1. CaAcNi4 in P6/mmm: r2SCAN energy of formation -0.12 eV/atom
2. La2O2Te in P-3m1: r2SCAN net moment 0.00 μB/atom